La2Rh2Sn in C2/c, No. 15, (021)-oriented surface by DFT (r2SCAN) => work function 3.1 eV
ZrNi2Al5 in I4/mmm, No. 139, (116)-oriented surface, spin-restricted by r²SCAN+rVV10 => work function 4.3 eV
YSc2Te in Cmcm, No. 63, (112)-oriented surface by r²SCAN+rVV10 => work function 3.4 eV
spinel CuCr2Se4, (111)-oriented surface by DFT (r2SCAN) => work function 4.8 eV
Ni21Ge2B6 in Fm-3m, No. 225, (100)-oriented surface by DFT (r2SCAN) => work function 5.0 eV
Na8Cd in I4/mmm, No. 139, (001)-oriented surface by r²SCAN+rVV10 => work function 2.8 eV
BiIrO4 in C2/c, No. 15, (100)-oriented surface by DFT (r2SCAN) => work function 4.0 eV
SmCuIn2 in I4/mmm, No. 139, (116)-oriented surface by DFT (r2SCAN) => work function 3.7 eV